Computed values

Compound & Space group & System & Functional & Remark & Result \\
\hline
S-In-In-Se-Se-In-In-S (bottom to top) In2SSe bilayer of GaSe-type layers in AbbA BaaB stacking & - & stacking order: bottom → top, anions: uppercase & rev-vdW-DF2 with spin-orbit coupling & not checked against measurements & valence band maximum relative to the vacuum above (at 0.22 of the way from Γ to K) -6.164 eV; share of the valence band maximum on layer 1 from the bottom 50 %; share of the valence band maximum on layer 2 from the bottom 50 %; conduction band minimum relative to the vacuum above (at Γ) -5.103 eV; share of the conduction band minimum on layer 1 from the bottom 50 %; share of the conduction band minimum on layer 2 from the bottom 50 % \\
alpha-quartz silica & P3_221 & nearest-neighbor S_O–C_Si pair, charge -1, spin 1/2, about C1 symmetry, nucleus: Si with 4 O at 1.61 to 1.63 Å, 2.62 Å from the atom with the most spin & HSE06 hybrid DFT & a lower, rearranged state exists & net spin on the atom (in its Voronoi cell) 0.005 electrons; net s spin on the atom (in its PAW sphere) 0.001 electrons; net p spin on the atom (in its PAW sphere) 0.002 electrons; net d spin on the atom (in its PAW sphere) 0.002 electrons \\
pentatitanium trisilicide (Ti5Si3) & P6_3/mcm & vacancy-mediated hafnium diffusion, substituting for Ti, as a complex with a vacant Ti site & r2SCAN meta-GGA & not checked against measurements; a structure wasn't relaxed in its final electronic state; activation energies built on it missed their lab check & migration barrier (along [001]) 2.93 eV; upper bound on the migration barrier (in all three dimensions) 3.81 eV; top of the highest hop in which the guest moves (above the lowest guest-vacancy pair) 2.93 eV \\
hydroxyl-terminated hexagonal La2O3(0001) with a surface OH density of 10.0 nm⁻² & - & surface O atom (bonded to 2 H and 2 La; donating 2 H bonds to O; 0.3 Å above the adsorbate-free surface's top heavy atom) beside reacted acetic acid (split into C2H3O2 (on La) and H (on O)), adsorbate coverage of 0.83 per nm² & r2SCAN ΔSCF on r2SCAN+rVV10 geometries & its lab check passed, but had no case like this; one of several forms of this termination; the surface is metastable, as it has a lower form; the substrate's O line converged slowly; other products may be lower; a little less sure, as it converged slowly & core-level O 1s binding-energy shift (relative to the substrate's own line) 4.04 eV; final-state (screening) part of the O 1s shift (relative to the substrate's own line) 1.97 eV \\
gaseous SnH2F2 & - & name: difluorodihydridotin & binary-encounter-Bethe (BEB) theory on G0W0 levels//ωB97X-D3(BJ) & not checked against measurements & total electron-impact ionization cross section at 15 eV 0.200 Å²; total electron-impact ionization cross section at 20 eV 1.48 Å²; total electron-impact ionization cross section at 30 eV 3.58 Å²; total electron-impact ionization cross section at 50 eV 5.53 Å²; total electron-impact ionization cross section at 70 eV 6.20 Å²; total electron-impact ionization cross section at 100 eV 6.35 Å² \\
diamond-cubic germanium & Fd-3m & nearest-neighbor Sb_Ge–Ga_Ge pair, at the measured lattice, charge 0, atom: Sb with 1 Ga at 2.61 Å and 3 Ge at 2.61 Å, part of the defect & r2SCAN ΔSCF & such values missed their lab check, which had only other elements; one k-point can split like atoms by about 0.3 eV & core-level Sb 3d binding-energy shift (relative to Sb on Ge's site at charge +1) -0.47 eV; initial-state part of the Sb 3d shift (relative to Sb on Ge's site at charge +1) -0.49 eV; final-state (screening) part of the Sb 3d shift (relative to Sb on Ge's site at charge +1) 0.02 eV \\
β-gallium oxide & - & nearest-neighbor Al_Ga–Al_Ga pair, charge 0, on the Ga site with 6 O at 1.94 to 2.08 Å, atom: Al with 6 O at 1.88 to 2.01 Å, part of the defect & PBEsol ΔSCF on r2SCAN geometries & such values missed their lab check, which had only other elements & core-level Al 2p binding-energy shift (relative to Al on Ga's site at charge 0) 0.02 eV \\
a shorted capacitor of polar (Pca21) ZrO2 (001) between Ti-ended TiN(111) electrodes & - & 8 cation planes thick, rock-salt TiN strained to fit the film, abrupt single-domain model, polarization counted from cubic fluorite, with 1/2 O removed and 1/2 N added for each outermost cation at its top interface & PBEsol on r2SCAN+rVV10 geometries & not checked against measurements; a band edge is near the Fermi level in r2SCAN+rVV10, so carriers may spill into the film; electrons in the film probably pin an interface's barrier; such voltages were far off in lab checks, mostly with the wrong sign & built-in voltage (top electron barrier minus bottom, at zero displacement field) 0.04 V \\